First-principles data

CaSn4Te5 [R-3m]
functional: r²SCAN+rVV10 with independent particles and HSE06's gap, at long wavelengths
Δn(ω→0) in the IPA: 0.329
long-wavelength refractive index (IPA): 4.99

RbInW2O8 [P-3m1]
functional: r²SCAN with independent particles and HSE06's gap, at long wavelengths
Δn(ω→0) in the IPA: 0.036
long-wavelength refractive index (IPA): 1.71

Ba2ZnAs2 [Ibam]
functional: r²SCAN with independent particles and HSE06's gap, at long wavelengths
Δn(ω→0) in the IPA: 0.214
long-wavelength refractive index (IPA): 3.02

ScAl(BO3)2 [R-3]
functional: r²SCAN with independent particles and HSE06's gap, at long wavelengths
Δn(ω→0) in the IPA: 0.052
long-wavelength refractive index (IPA): 1.77

ScAl3N4 [Pmn21]
functional: r²SCAN with independent particles and HSE06's gap, at long wavelengths
Δn(ω→0) in the IPA: 0.014
long-wavelength refractive index (IPA): 2.12

garnet-type Na3Ga3Te2O12
functional: an independent-particle absorption spectrum (r²SCAN, shifted to HSE06's gap)
Δn(ω→0) in the IPA: 0.000
variation of the optical absorption onset with polarisation: 0.00 eV
long-wavelength refractive index (IPA): 1.79
electronic contribution to the relative permittivity at the independent-particle level: 3.20
α at λ = 589 nm: 0.00 per μm
refractive-index anisotropy Δn at 589 nm (when below the direct energy gap): 0.000

Mg8V5O16 [Cm]
functional: r²SCAN+U with independent particles and r²SCAN+U's gap, at long wavelengths
Δn(ω→0) in the IPA: 0.808
long-wavelength refractive index (IPA): 2.39

ZnBeTe2 [P-4m2]
functional: r²SCAN+rVV10 with independent particles and HSE06's gap, at long wavelengths
Δn(ω→0) in the IPA: 0.019
long-wavelength refractive index (IPA): 2.68